DFT results

In2PAs (Cm), +1.6% biaxial strain in the (001) plane | LDA | atomic volume 26.8 Å^3/atom